First-principles data

Formula, System, Theory, Remark, Quadrupole interaction constant eQV_zz/h for zirconium-91 [MHz]
monoclinic ZrO2, "interstitial H atom adjacent to an interstitial H atom (H_i–H_i), charge -1, spin 1/2, about C1 symmetry, nucleus: Zr with 7 O at 2.06 to 2.28 Å, 3.32 Å from the atom with the most spin", DD-PBE0 on HSE06 geometries, not checked against measurements; this charge is never the stable one, -21.7